crystal; system; method; remark; Bader charge of the Hf atom [e]; Q_Bader(ligands, total) [e]; outward displacement of the Hf atom [Å]; smallest bond length linking the hafnium atom to the surface [Å]; number of bonds still linking the Hf atom to the surface
chlorinated m-HfO2(-111) with 9.2 Cl/nm²; top Hf atom (originally bonded to 4 O and 3 Cl) carrying 2 CH3CN, 1.31 nm² cell; r2SCAN+rVV10; "a state may be metastable; includes the strain of a crowded layer"; 2.54; 0.10; 4.79; 2.55; 1
fluorinated monoclinic HfO2(-111), with 18.3 F per nm²; top Hf atom (originally bonded to already come out onto the surface, 6.3 Å from its site, and has 6 F) carrying 1 C2H5 (the surface has 1 F fewer), in a rebuilt form of the surface, 1.31 nm² cell; r2SCAN+rVV10; "the surface has many rebuilt forms, and lower ones may exist; the surface is metastable, as it has a lower form"; 2.70; -0.49; 0.05; 2.18; 3
HfF4(100) carrying one additional HfF4 formula unit; added Hf atom (originally bonded to 6 F) carrying 2 hfac (the surface has 2 F fewer), 1.52 nm² cell; r2SCAN+rVV10; -; 2.85; -1.26; 0.34; 2.01; 3
amorphous HfF4 (a-HfF4); top Hf atom (originally bonded to 6 F) carrying 2 C2H5 (the surface has 2 F fewer), 1.39 nm² cell; r2SCAN+rVV10; one site of one small amorphous model; 2.55; -0.90; 0.09; 2.09; 4